DFT results

According to PBEsol, MgZn3O4 (Cm) (+1% uniaxial strain along [001]) has an effective mass of electrons of 0.20 m₀.